Computed values

| formula | symmetry | system | theory | ionization energy [eV] | lab value |
|---|---|---|---|---|---|
| zinc blende GaAs | F-43m | (110) surface | r²SCAN+rVV10 | 5.16 | ionisation energy = 5.5 eV (zinc blende, single crystal, (110) face, cleaved in UHV) |